1. ScTiCu4 [P4/mmm, no. 123]: r2SCAN meta-GGA (remark: the magnetic order is undecided) net moment 0.00 μB/atom
2. BaGaSiH [P3m1], (10-11) surface: r2SCAN+rVV10 (remark: may be polar) surface energy 0.89 J/m2
3. Ga3Al5 [Im-3m, no. 229], (100) facet: r2SCAN+rVV10 surface energy 0.94 J/m2
4. YbNi4As2 [P42/mnm], interstitial H: r2SCAN meta-GGA binding energy of one added H atom 0.03 eV, volume that one added H atom takes up 4.0 Å³, change of the cell's net moment with one H atom added 0.00 μB
5. ThAl4 [Imma, no. 74]: BEEF-vdW net moment 0.00 μB/atom
6. CaCuSb [P63/mmc, no. 194]: r2SCAN+rVV10 density 5.43 g/cm³, energy above competing phases -58 meV/atom, cohesive energy 3.83 eV/atom, states at Fermi level 0.03 per eV per atom
7. In4As3P: VASP (mBJ) log10 of the direct electron Auger coefficient Cn -28.84 cm⁶/s, log10 of the direct hole Auger coefficient Cp -28.20 cm⁶/s, height of the lowest X or L valley 0.935 eV
8. Si: the Si(001) surface with 2 N, 1 O and 1 H added, and 1 Si removed, structure 835105: our DFT code (PBEsol) energy from the start -1.38 eV
9. Rb3SbTe4 [R3c, no. 161]: r2SCAN+rVV10 density 4.44 g/cm³, energy above competing phases 20 meV/atom, cohesive energy 2.73 eV/atom
10. beta-PtO2: r2SCAN meta-GGA shear modulus 99 GPa, Young's modulus 261 GPa
11. InP with 4×10¹³ cm⁻³ Cd at +0.6% strain: VASP (PBEsol) (remark: the next with an even envelope) splitting to the next level 24.7 meV
12. Ca(H2PO2)2 [C2/c]: r2SCAN+rVV10 computed band gap 6.04 eV
13. Cs3(HF2)2I [Amm2]: r2SCAN+rVV10 Fröhlich coupling α of the electrons 4.29, binding of the electrons' large polaron 136.1 meV, Fröhlich coupling α of the holes 8.14, static permittivity behind the polarons 7.3, mean energy of the longitudinal polar phonons 30 meV
14. Ra3CoScO6 [Aea2, no. 41]: r2SCAN meta-GGA net moment 0.00 μB/atom
15. CsC2 [P63/mmc, no. 194], (0001) facet: r2SCAN+rVV10 surface energy 0.10 J/m2
16. Cs2SiTe3 [C2/m, no. 12]: HSE06 hybrid DFT computed least direct gap 1.95 eV